Simulation summary

We ran rev-vdW-DF2+U on cubic perovskite GeTiO<sub>3</sub> and found that its volume per atom is 11.9 Å^3/atom.